Simulation summary

Compound & Case & Functional & Remark & lg θeq for molecular adsorption at 250 °C, with no reactions considered \\
\hline
a-SiO2 with an OH site density of 4.1 sites/nm² & Ge2H6 adsorbed, 1.45 nm² surface unit cell, gas-phase pressure of 10 Pa & transition-state theory on rev-vdW-DF2//r2SCAN+rVV10 & not checked against measurements; one patch of a glass that a learned potential made; the slab has a lower form & -7.5 \\
a-Si3N4 slab terminated by NH2 (4.3 nm⁻²) and NH (4.3 nm⁻²) & H2 adsorbed on a full inhibitor layer of trichloro(propyl)silane (bound by Si(nPr)Cl3 + H* → SiC3H7Cl2* + HCl; 2.6 per nm²), 1.16 nm² surface unit cell, gas-phase pressure of 10 Pa & transition-state theory on rev-vdW-DF2//r2SCAN+rVV10 & r2SCAN+rVV10 missed its lab check on layers' densities and losses; one patch of a glass that a learned potential made; the slab has a lower form & -7.9 \\
bare Ru(0001) & (cyclopentadienyl)tris(dimethylamido)hafnium adsorbed on a full inhibitor layer of bis(dimethylamino)dimethylsilane (bound by SiMe2(NMe2)2 → SiC6H17N2* + ½ H2; 1.9 per nm²), 1.57 nm² cell, gas at 10 Pa & transition-state theory on optB88-vdW//r2SCAN+rVV10 & not checked against measurements; with estimated vibrations & -6.9 \\
clean W(110) surface & tetrakis(tert-butoxo)hafnium adsorbed on a full inhibitor layer of butanal (bound by butanal → C4H7O* + ½ H2; 4.0 per nm²), less one molecule per cell,, 1.48 nm² surface unit cell, gas-phase pressure of 10 Pa & transition-state theory on rev-vdW-DF2//r2SCAN+rVV10 & not checked against measurements; with estimated vibrations & -8.7 \\